Simulation summary

According to HSE, a complex of a Ti substitutional on Hf and a Ba substitutional on Hf in m-hafnium oxide (charge -1, spin 1/2, about C1 symmetry, nucleus: Hf with 7 O at 2.01 to 2.32 Å, 2.11 Å from the atom with the most spin) (remark: this charge is never the stable one; the isotropic part lacks core polarization) has an isotropic hyperfine coupling constant of ¹⁷⁷Hf of -13.9 MHz and an axial part (A∥ − A_iso)/2 of the ¹⁷⁷Hf hyperfine tensor of -0.51 MHz.
According to DD-PBE0 on HSE06 geometries, a complex of a Si antisite on the Hf site and an Al substitutional on Si in zircon-type hafnium silicate (charge 0, spin 1/2, about C1 symmetry, nucleus: Hf with 8 O at 2.10 to 2.43 Å, 3.54 Å from the atom with the most spin) (remark: a lower, rearranged state exists; the isotropic part lacks core polarization) has an isotropic hyperfine coupling constant of ¹⁷⁷Hf of -8.75 MHz and an axial part (A∥ − A_iso)/2 of the ¹⁷⁷Hf hyperfine tensor of 0.45 MHz.
According to DD-PBE0 on HSE06 geometries, F on O's site next to N on O's site in HfZrO4 in Pc (polar orthorhombic phase, Hf and Zr in alternate (001) planes, charge -1, spin 1/2, on the O site with 1 Hf and 2 Zr at a mean 2.11 Å and the O site with 2 Hf and 2 Zr at a mean 2.19 Å, about C1 symmetry, nucleus: Hf with 7 O at 2.05 to 2.26 Å, 3.24 Å from the atom with the most spin) (remark: hardly checked against measurements for such a metal; the isotropic part lacks core polarization) has an isotropic hyperfine coupling constant of ¹⁷⁷Hf of -7.48 MHz and an axial part (A∥ − A_iso)/2 of the ¹⁷⁷Hf hyperfine tensor of 2.86 MHz.
According to PBEsol on HSE06 geometries, a complex of an O monovacancy and a Hf substitutional on La in hexagonal lanthanum oxide (charge -2, spin 3/2, on the O site with 4 La at a mean 2.39 Å, about C3v symmetry, nucleus: Hf with 3 O at 2.02 Å, part of the defect, 3.41 Å from the atom with the most spin) (remark: hardly checked against measurements for such a metal; the ground state is unsure; the isotropic part lacks core polarization) has an isotropic hyperfine coupling constant of ¹⁷⁷Hf of -47.4 MHz and an axial part (A∥ − A_iso)/2 of the ¹⁷⁷Hf hyperfine tensor of 0.61 MHz.